First-principles data

compound	space group	functional	theoretical electronic band gap [eV]
Cr2VS4	Pbam, No. 55	r2SCAN	0.00
C15H15NO4	P-1, No. 2	HSE06	2.32